Calculated properties

- trigonal NiCoRu (P3m1, #156): PBEsol+DMFT calculated VBM–CBM gap 0.00 eV
- triclinic C10H8Br2F2Sb2Pd (P-1, #2): DFT (LDA) calculated VBM–CBM gap 0.00 eV
- orthorhombic AlGaPAs (Pmm2, #25): PBEsol+SOC calculated VBM–CBM gap 1.05 eV
- monoclinic Pd3Fe5Pt2 (P2/m, #10): DFT-PBEsol calculated VBM–CBM gap 0.00 eV
- orthorhombic HgAgSI (Pmma, #51), +0.8% biaxial strain in the (001) plane: evGW0@r2SCAN calculated VBM–CBM gap 2.53 eV
- orthorhombic GaPt2Sc (Cmcm, #63): HSE12s calculated VBM–CBM gap 0.00 eV
- Mg3Cu4Sn (I4/mmm), on the lattice of Mg3Cu4Al: PBEsol+D3(BJ) calculated VBM–CBM gap 0.00 eV
- AlInB8P6Sb4 (Pm), -2% uniaxial strain along [010]: M06-SX calculated VBM–CBM gap 0.53 eV
- K3RhClF5 (Cm): r2SCAN+SOC calculated VBM–CBM gap 2.41 eV
- NaAuI6 (P-1): DFT-HSE06 calculated VBM–CBM gap 1.53 eV
- monoclinic PtTiTe4 (P2/m, #10), at 1 GPa: DFT (LDA) calculated VBM–CBM gap 0.00 eV
- monoclinic ScSb3Se4TeS (Pm, #6), at 1.5 GPa: r2SCAN0 calculated VBM–CBM gap 1.22 eV
- Mo4Cu3 (Fmmm), +3.6% uniaxial strain along [001], other dimensions held: HISS calculated VBM–CBM gap 0.00 eV
- n-butane (C4H10), at 3 GPa: mTASK calculated VBM–CBM gap 11.95 eV
- trigonal CdPbSe2 (P3m1, #156), at 4 GPa: DFT-r2SCAN calculated VBM–CBM gap 0.94 eV
- Al3AuO6 (P-1), at 4 GPa: SCAN0 calculated VBM–CBM gap 4.67 eV